First-principles data

With r²SCAN+rVV10, we obtain for a single layer of NbOI₂-type NbOBr₂ (+2% uniaxial strain along the metal-oxygen chain axis, other axis clamped, relaxed from a polar start) (remark: not checked against measurements) a 2D stress along the metal–oxygen chain axis (tensile positive) of 1.92 N/m and a 2D stress σ along the halide-bridged axis, positive for tension of 0.10 N/m.